{"compound": "hexagonal lithium carbide LiC6(10-10) slab", "space_group": "P6/mmm", "system": "thickness t = 11.2 Å", "method": "MACE-MPA-0 (machine-learned potential)", "surface energy σ [J/m²]": 3.66}
{"compound": "tetragonal SnO", "system": "freestanding sheet, thickness 1 layer", "method": "r2SCAN+D3(BJ)", "⟨d_NN⟩ [angstrom]": 2.222, "geometric thickness (center to center of the outermost atoms) [angstrom]": 2.360, "cell length a [angstrom]": 3.767}